Calculated properties

Within MACE-MPA-0 (machine-learned potential), lithium aluminum telluride (R3m) is found to have a V/N of 30.1 Å³ per atom.
Li2CdGe (Fm-3m) was studied in DFT (r2SCAN) (remark: without LO-TO splitting), where its ω_max(Γ) equals 329 cm-1.